Simulation summary

crystal	space group	system	functional	remark	result
amorphous HfO2 with 6.7 OH per nm²	-	trimethylindium adsorbed, 1.19 nm² cell	transition-state theory on optB88-vdW//r2SCAN+rVV10	not checked against measurements; one patch of a glass that a learned potential made	Arrhenius activation energy Ea,des for desorption of the intact molecule, T = 250 °C 1.06 eV; 150 °C rate constant for desorption as the intact molecule, as log10(k/s⁻¹) 5.7; 250 °C rate constant for desorption as the intact molecule, as log10(k/s⁻¹) 8.1; 350 °C rate constant for desorption as the intact molecule, as log10(k/s⁻¹) 9.7; 450 °C rate constant for desorption as the intact molecule, as log10(k/s⁻¹) 10.9
bare W(110)	-	bis(cyclopentadienyl)dihydridomolybdenum adsorbed on a full inhibitor layer of aniline (bound by aniline → C6H6N* + ½ H2; 2.0 per nm²), 1.48 nm² cell	r2SCAN+rVV10	not checked against measurements	energy change on adsorption of the intact molecule (negative if bound) -1.35 eV
gas-phase dissociative ionization e⁻ + CH2SiMe3 → CH3Si(CH2)CH3⁺ + CH3 + 2 e⁻	-	parent molecule: trimethylsilylmethyl radical	PBE0-D3(BJ)//ωB97X-D3(BJ)	not checked against measurements	thermochemical onset at 0 K 9.92 eV
gas-phase ion-pair formation e⁻ + nPrNH2 → C2H5⁻ + CH2NH2⁺ + e⁻	-	parent molecule: propylamine	PBE0-D3(BJ)//ωB97X-D3(BJ)	not checked against measurements	thermochemical onset at 0 K 10.05 eV
splitting of chemisorbed SiClI3 into adsorbed SiI3 and a chlorine adatom on Si-terminated MoSi2(112) with the tetragonal structure	-	-	harmonic transition-state theory on r2SCAN+rVV10//rev-vdW-DF2	the same calculation in rev-vdW-DF2 missed its lab check on barriers; the barrier may be far too high, as the path may not begin at the reactant's lowest pose; DFT didn't follow the whole path; an earlier saddle may be higher	log10 kb (s⁻¹ per site, unit coverages) at 300 °C -0.6; log10 of the reaction probability per incident gas molecule at 300 °C 0.0
AlSb	-	O interstitial (O_i), charge -2, no free-carrier scattering, 1e20 defects/cm³	PBEsol (partly with r2SCAN force constants) + T-matrix and Boltzmann transport	the same calculation in r2SCAN missed its lab check on dopants that give free carriers; the defect's scattering is probably a little low	average defect scattering rate of 0.5 THz phonons from the force-constant difference alone 0.18 ns⁻¹; average defect scattering rate of 1 THz phonons from the force-constant difference alone 3.9 ns⁻¹; average defect scattering rate of 1.5 THz phonons from the force-constant difference alone 67 ns⁻¹; average defect scattering rate of 2 THz phonons from the force-constant difference alone 100 ns⁻¹; average defect scattering rate of 3 THz phonons from the force-constant difference alone 150 ns⁻¹
a-SiO2 (4.1 OH/nm²)	-	band of the antisymmetric deformation of CH3 bonded to N (4 modes per cell) at the reacting site after the step O-H* + SiMe3(NMe2) → O-SiMe2(NMe2)* + CH4, 1.5 nm² cell	r2SCAN+rVV10	not checked against measurements; one small patch, and a learned potential made the glass; noisy force constants; the product may have lower forms	surface-normal component of the infrared intensity per cell 9.4 km/mol
rutile TiO2 with 2 Ti replaced by Bi and 1 oxygen vacancy in a supercell of 12 formula units	-	lowest arrangement found, stress-free, space group Pm, the ideal rutile cell's axes a ≤ b	r2SCAN+rVV10	not checked against measurements; the rutile cell is partly reconstructed; the rutile cell can't hold a distortion that may lower it; functionals disagree on whether it's polar; the cell is polar, so this may be a frozen ferroelectric's response; its symmetry isn't settled; undoped rutile TiO2 comes out much too soft; includes local shifts around the defects	formal-charge ionic polarization 17.9 μC/cm²
MoO2Cl2-adsorbed hydroxylated wurtzite ZnO(0001) slab with 5.6 bridging OH/nm²	-	coverage 0.92 per nm², intact	r2SCAN+rVV10	partly dissociated, with a bond stretched by over 18%; the slab has an unscreened polarization field; a bond of the surface opens	deformation energy of the substrate 3.78 eV; energy cost of distorting the adsorbate from its free geometry to its adsorbed geometry 3.14 eV; E_int between the deformed adsorbate and surface -10.61 eV; non-local van der Waals contribution to the adsorption energy -0.48 eV; ΔZPVE upon adsorption 0.03 eV; maximum harmonic frequency of the adsorbate 1017 cm⁻¹
otherwise H-terminated Si(001)-(2×1)	-	reaction SnH4(g) → SnH3* + H* (dissociative adsorption) at the two atoms of one dimer (bare Ge and bare Ge), 2.36 nm² cell	ωB97M-V//r2SCAN+rVV10 with a CCSD(T) cluster correction	not checked against measurements	reactant adsorption energy (negative if bound) -0.50 eV; product energy referenced to the separated reactants -2.31 eV
KS2Zr	R-3m	r2SCAN structure	HSE06 + Boltzmann transport with a constant mean free path	the same calculation in r2SCAN missed its lab check; the lattice has imaginary phonons at 295 K in one or more functionals; so anisotropic that a polycrystal's value can lie far from the mean; numerically unsure, as it hardly conducts in one direction	ordinary Hall coefficient for B ∥ a and ωcτ ≪ 1 at 295 K (RH < 0 for electrons) -2.97 ×10⁻¹⁰ m³/C; ordinary Hall coefficient R0 in the low-field limit (T = 295 K, H ∥ c, negative for electrons) -4.47 ×10⁻¹⁰ m³/C; ordinary Hall coefficient R0 in the weak-field limit at 295 K, averaged over directions (negative for electron-like carriers) -3.47 ×10⁻¹⁰ m³/C
zinc blende ZnO doped with 33.3% Be on the cation sites	-	stress-free, one quasi-random Zn32Be16O48 cell	HSE06 on r2SCAN+rVV10 geometries	not checked against measurements	VBM relative to wurtzite, aligned at the anions 0.00 eV; CBM offset from the wurtzite phase with alignment at the anions -0.12 eV